DFT results

formula  symmetry  system  theory  remark  result  experimental value
KCa2InCl6  R3, no. 146  -  HSE06  -  calculated smallest direct gap 4.709 eV  -
MgMnO2  P4/mmm, no. 123  -  r²SCAN  not the ground state  volume 10.2 Å³/atom  -
HfZrPtS6  P3m1, no. 156  -  r2SCAN+rVV10  -  lowest optical phonon at the zone centre (negative if imaginary) 22.84 cm⁻¹  -
Bi2OS2  P4/nmm, no. 129  (110) biaxial strain, ε = +3%  LDA  without LO-TO splitting  highest zone-center phonon frequency 463 cm-1  -
Mg2HgZnSe4  I-42m  -  PET-MAD-S 1.6+D3(BJ) (machine-learned potential)  -  shear modulus (Hill average) 18.98 GPa; Young's modulus (Hill average) 50.76 GPa; elastic constant C11 67.84 GPa; elastic constant C12 44.79 GPa; elastic constant C13 44.36 GPa; elastic constant C33 65.06 GPa  -
B7N2P4As  R3m, no. 160  -  HSE06  doubtful  mean electron effective mass 0.39 m_e  -
CsAgAlF6  C2  on the lattice of RbAgAlF6  SOGGA  -  density of states within about 0.2 eV of the Fermi level 0.701 states/eV per atom  -
GaAl6P4As3  R3m, no. 160  -  r²SCAN  -  formation energy -0.66 eV/atom  -
B3AlSb3As  Amm2, no. 38  at 1.5 GPa  r²SCAN  -  volume 19.2 Å³/atom  -
RbLi2F3  Immm  -  PBEsol  -  elastic Debye temperature 321.1 K  -
cubic ReO3  Pm-3m  -  r2SCAN+rVV10  -  density of states within about 0.4 eV of the Fermi level 0.217 states/eV per atom  -
Hf2PtTe6  P-3m1, no. 164  -  r2SCAN+D3(BJ)  -  volume 29.1 Å³/atom  -
AgAl3P2Te2  P-4m2, no. 115  -  PET-MAD-S 1.6 (machine-learned potential)  -  shear modulus (Hill average) 25.18 GPa; Young's modulus (Hill average) 66.23 GPa; elastic constant C11 104.7 GPa; elastic constant C12 26.05 GPa; elastic constant C13 46.54 GPa; elastic constant C33 90.32 GPa  -
Ga2AlN3  I-4m2, no. 119  -0.8% [110] uniaxial strain  PBEsol  without LO-TO splitting  highest zone-center phonon frequency 737 cm-1  -
SrCdOTe  P63mc, no. 186  -  r2SCAN+D3(BJ)-ATM  -  volume 25.6 Å³/atom  -
BaMgAg2V2O8  P-3, no. 147  -  HSE06  -  lowest optical phonon at the zone centre (negative if imaginary) 41.61 cm⁻¹  -
CdVAlO4  Imma, no. 74  -  HSE06  -  net magnetic moment 0.29 μB/atom  -
ordered AlP0.5Sb0.5  P3m1, no. 156  (0001) biaxial strain, ε = +2%  r²SCAN  without LO-TO splitting  highest zone-center phonon frequency 410 cm-1  -
Zr3S5Te  P3m1  at 1.5 GPa  r2SCAN+D3(BJ)  -  lowest optical phonon at the zone centre (negative if imaginary) 27.62 cm⁻¹  -
InB3Sb2As2  Amm2  -4.5% biaxial strain in the (001) plane  PBEsol  -  density of states within about 0.2 eV of the Fermi level 0.205 states/eV per atom; energy relative to the unstrained cell 36.38 meV/atom; mean in-plane stress, positive in tension -6.975 GPa  -
In3P2As  P63mc  -  RS-DDH  -  calculated band gap 0.84 eV  -
MoFe2Rh  I4/mmm, no. 139  -  r²SCAN  doubtful  net magnetic moment 1.02 μB/atom  -
Rb3YBr6  R-3, no. 148  -  SevenNet-0 (machine-learned potential)  -  elastic constant C11 17.95 GPa; elastic constant C12 10.72 GPa; elastic constant C13 7.44 GPa; elastic constant C33 21.31 GPa; elastic constant C44 1.38 GPa  -
CdSiP2  I-42d  -  r²SCAN  -  formation energy -0.29 eV/atom  formation enthalpy -108.8 kJ/mol
Pt4SiGe3  Pmm2  on the lattice of Sn4SiGe3  r²SCAN  -  lowest optical phonon at the zone centre (negative if imaginary) -37.02 cm⁻¹  -
Rh2PtInB  P4/mmm, no. 123  -  OFR2  -  volume 14.1 Å³/atom  -
hexagonal Pd2Ge  -  -3% biaxial strain parallel to (0001), zero out-of-plane strain  rev-vdW-DF2  -  density of states within about 0.2 eV of the Fermi level 0.207 states/eV per atom; energy relative to the unstrained cell 34.55 meV/atom; mean in-plane stress, positive in tension -13.16 GPa  -
Mg5Au3  Cmmm  -  TM  doubtful: it includes the strain energy of another functional's geometry  formation energy -0.39 eV/atom  -
CuIr3  Cmmm, no. 65  +1.2% [100] uniaxial strain  PET-OMat-S (machine-learned potential)  -  lowest optical phonon at the zone centre (negative if imaginary) 42.22 cm⁻¹  -
thortveitite (Sc2Si2O7)  -  -  LDA  -  calculated band gap 4.29 eV  -
YCN2F  Cmcm  -  PET-OMAD-S (machine-learned potential)  -  bulk modulus 88 GPa  -
ordered Hf0.25Ti0.75NBr  Pm, no. 6  -  HSE06+D3(BJ)  -  hole mass (harmonic mean over directions) 0.913 m_e; shear modulus (Hill average) 29.69 GPa; Young's modulus (Hill average) 77.41 GPa; highest zone-centre vibration of the computed cell 755.0 cm⁻¹; energy of mixing from TiNBr and HfNBr in the R-3m structure 15.99 meV/atom; Poisson's ratio (Hill average) 0.304  -